Simulation summary

At the PBEsol on HSE06 geometries level, a Se atom occupying an O lattice site in InGaZnO$_4$ (space group #10) (Ga and Zn ordered in rows, charge +3, spin 1/2, on the O site with 1 Ga and 3 In at a mean 2.15 Å, about C1 symmetry, nucleus: Se with 1 O at 1.84 Å, 2 In at 2.50 to 2.89 Å and 1 Ga at 2.63 Å, part of the defect and with the most spin) (remark: this charge is never the stable one; the isotropic part lacks core polarization; in a test radical the isotropic part was over 25% off the all-electron value) shows an A$_{iso}$(⁷⁷Se) of 696 MHz and a ⁷⁷Se anisotropic HFCC A$_{dip}$ (A∥ = A$_{iso}$ + 2A_dip) of 225 MHz.